DFT results

Zr3Ti2Si3 (space group Cmcm, No. 63)
functional: DFT (PBEsol)
ΔHf: -0.81 eV per atom

In3N2Sb (space group P31m, No. 157)
functional: PET-OMAD-S (machine-learned potential)
ΔHf: 0.23 eV per atom

K2BiRuO6 (space group Fm-3m, No. 225)
functional: DFT (r2SCAN)
ΔHf: -1.27 eV per atom

La2InSi2 (space group C2/m, No. 12)
functional: PET-OMAD-S (machine-learned potential)
ΔHf: -0.58 eV per atom